Calculated properties

[RPBE] near-interface Ga dangling bond backed by three N, SiO2 on the polar faces of GaN, 0.7 Å into the GaN from interface 1, the Ga face, (0001), of GaN against SiO2, total charge 0, reaction: Ga• + H2S → Ga-SH + H (remark: one path at one site in one model; the released atom ends up bonded, not free; not checked against measurements): reaction energy (negative = exothermic) = 0.65 eV
[rev-vdW-DF2] bare Pt(111), ordered monolayer of the phosphonic acid C11H26NO3P (R-PO(OH)2 → RPO3H* + ½ H2, R = 11-aminoundecyl), 4.28 molecules per nm², 2 per cell (remark: not checked against measurements): energy change per molecule on reaction of the gas with the uncoated surface (negative if energy is released) = -1.73 eV, reaction energy per unit area relative to the uncoated surface and gas-phase molecules (negative = favorable) = -7.4 eV/nm², work function of the unfunctionalized surface = 5.99 eV
[DFT-r2SCAN] V_O + N near the Al2O3/Si(001) interface, 0.2 Å from the upper (001) face of Si, interface 1, into amorphous Al2O3 (remark: one site in one model; not checked against measurements): passivation energy relative to N2 molecules (negative if exothermic) with the Fermi level at Si midgap = -1.76 eV, NH3 passivation energy E_pass with 3/2 H2 evolved (E_F = E_v + E_g/2 of Si, exothermic if negative) = -0.77 eV
[HSE06 on r2SCAN geometries] amorphous In-Zn-O with In:Zn = 1:2, O atom (bonded to 2 In and 2 Zn; 2.93 Å from the defect) at an O vacancy (charge 0; the missing O was bonded to 1 In and 3 Zn; nearest metals Zn at 1.7 Å, In at 2.4 Å, Zn at 2.4 Å, Zn at 2.7 Å and Zn at 3.0 Å) (remark: such values missed their lab check; a learned potential made the glass): ¹⁷O quadrupolar coupling constant C_Q = -1.79 MHz
[PBEsol on r2SCAN+rVV10 geometries] wurtzite-phase AlN(0001) film with top and bottom TaC(110) electrodes shorted together, 8 cation layers, mismatch taken up by straining the rock-salt TaC, abrupt interfaces, no domain walls (remark: the same calculation in r2SCAN+rVV10 missed its lab check; an electrode reconstructed; includes any change in the interface's bonding): electron barrier change ΔΦ_n upon polarization switching (away from the electrode minus toward it) = 0.09 eV
[r2SCAN molecular dynamics] hydrogen-terminated silicon (100) in the 2×1 reconstruction (one H at each end of every dimer), one impact of a neutral 15 eV Ar atom, normal incidence, aimed at a point 0.1 Å from the middle of the widest gap between the top atoms, trajectory passing 1.91 Å from a Si atom 1.2 Å below the top and 0.15 Å from a Si atom 2.5 Å below the top, slab at 0 K, depth measured down from the host's highest atom, negative above it (remark: one trajectory, not a mean): slab kinetic energy at 1.3 fs = 0.00 eV, slab kinetic energy at 8.9 fs = 0.00 eV, slab kinetic energy at 16.6 fs = 0.01 eV, slab kinetic energy at 24.3 fs = 0.01 eV, slab kinetic energy at 32.3 fs = 0.07 eV, slab kinetic energy at 41.5 fs = 0.75 eV
[HSE06 ΔSCF on r2SCAN geometries] amorphous In-Ga oxide (In:Ga = 1:5), Ga atom (with a share of the trapped electrons; neighbours O at 1.91, 1.92, 1.99 and 2.01 Å; nearest metal Ga at 2.80 Å; 1.83 Å from the defect) at an O vacancy holding one H (charge -1; as H on metal; the missing O was bonded to 4 Ga; nearest metals Ga at 1.4 Å, Ga at 1.8 Å, Ga at 2.3 Å, Ga at 2.5 Å and Ga at 3.3 Å) (remark: not checked against measurements; a learned potential made the glass; it may ionize in a larger cell; metals trap two of the electrons, and in HSE06 such forms are almost never as stable as charge +1; without the cell's charged background, about 0.2 eV higher per unit of positive charge): core-electron binding energy shift ΔCEBE of Ga 2p from the Ga mean in the defect-free film = -0.92 eV
[DD-PBE0 on HSE06 geometries] monoclinic ZrO2, Nb atom occupying a Zr lattice site neighboring a N atom occupying an O lattice site (Nb_Zr–N_O), charge -1, spin 1/2, on the O site with 4 Zr at a mean 2.21 Å, about C1 symmetry, nucleus: Nb with 6 O at 2.03 to 2.28 Å and 1 N at 2.04 Å, part of the defect and with the most spin (remark: transition-metal guests' couplings missed their lab check; the orbital term is left out, and may be large): axial part (A∥ − A_iso)/2 of the niobium-93 hyperfine tensor = -94.0 MHz